DFT results

According to DFT-HSE06, an In atom (bonded to 4 O at 1.98 to 2.32 Å; 2.9 Å from the defect's centre; 1.6 Å into the amorphous SiO2 from the interface) at an O vacancy with added N (charge +5; 0.5 Å into the amorphous InGaZnO4 from the interface) in a stack of bilayer of a-SiO2 on top of a-InGaZnO4 (remark: one small model of the interface; includes a wider rearrangement of the stack; an unsure alignment; atoms move off their sites; the passivant doesn't stay bonded at the defect) has a ground-state IAO charge of In of 1.37 e.